crystal; space group; method; remark; formation energy referenced to the C2/m phases of Y₂Si₂O₇ and Y₂Ge₂O₇ [meV per atom]
Y2SiGeO7; Cm; vdW-DF-cx; doubtful: it includes the strain energy of another functional's geometry; 7.108